First-principles data

Task: estimate the r2SCAN+SOC result for BiCu₂GeHf₂SbSi in I2₁2₁2₁, orthorhombic (remark: doubtful: it includes the strain energy of another functional's geometry).
Answer: formation energy referenced to the P-4m2 phases of Hf<sub>2</sub>Cu<sub>2</sub>GeSiSb<sub>2</sub> and Hf<sub>2</sub>Cu<sub>2</sub>GeSiBi<sub>2</sub> 4.548 meV per atom